formula	space group	theory	calculated lowest direct bandgap [eV]
MoTe4Br	P-1	vdW-DF-cx	0.715